Simulation summary

Within r2SCAN, CsAlTe₂ in C2/c is found to have a formation energy from the elements of -1.0 eV/atom. CsPt3Ga4 in P4/mmm was studied in r2SCAN, where its modulus of rigidity equals 14 GPa and its modulus of elasticity equals 36 GPa. Within r2SCAN, the (311) surface of C15 NbCo2 in Fd-3m is found to have a work function φ of 4.5 eV. Y₄InTe₃ in Pm3̄m was studied in r2SCAN, where its magnetic moment per atom equals 0.0 μ_B/atom. PrWN₃ in Pnma was studied in r2SCAN, where its formation energy from the elements equals -1.1 eV/atom. LaRh₂Al₃ in P6/mmm was studied in r2SCAN, where its D_calc equals 6.53 g/cm^3, its energy relative to competing phases equals 82 meV/atom, its cohesive energy equals 5.13 eV/atom and its Fermi-level density of states equals 0.55 per eV per atom. Zr₃In₂N₂ in P3̄m1 was studied in r2SCAN+rVV10, where its formation energy from the elements equals -1.2 eV/atom. Within r2SCAN+rVV10, BaSr₂La₂YTe₆ in P3̄m1 is found to have a volume per atom of 35 Å3/atom. Within G0W0@r2SCAN, Cs₄AuI₃ in P4/mmm (against: Si) is found to have a theoretical fundamental band gap from G₀W₀ of 4.79 eV. RbCuSe in Pnma was studied in r2SCAN+rVV10, where its area-averaged γ of the equilibrium crystal shape (ECS) equals 0.38 J m⁻², its fraction of the Wulff shape covered by the predominant {hkl} family equals 29 %, its Wulff shape flatness equals 1.01, its elongation of the equilibrium morphology equals 1.19, its sphericity of the Wulff shape equals 0.94 and its formation energy of a 5-nanometer particle equals -0.705 eV/atom. CaMg₁₅Ge₁₆AsN₃₁ in P1 was studied in r2SCANh, where its formation energy from the elements equals -0.7 eV/atom. CsNi4Ge3 in P4/mmm was studied in r2SCAN+rVV10, where its modulus of rigidity equals 27 GPa and its modulus of elasticity equals 71 GPa. Within r2SCAN, ThSiS₄ in I4₁/amd is found to have a formation energy from the elements of -1.5 eV/atom. Within r2SCAN+rVV10, KScTe2 in Fd-3m is found to have a D_calc of 4.44 g/cm^3 and a cohesive energy of 3.96 eV/atom. Within r2SCAN+rVV10, NbSbS₂ in P6̄m2 is found to have a magnetic moment per atom of 0.0 μ_B/atom. Na3Dy4CuPd24O32 in R3 was studied in r2SCAN (remark: 4f levels left out), where its theoretical band gap equals 0.0 eV.